Computed values

According to DFT-PBEsol, the (010) surface of TiSi in Cmmm, #65 (8.3 Å film) has an average DOS within approximately ±0.2 eV of the Fermi level of 0.845 states/eV per atom.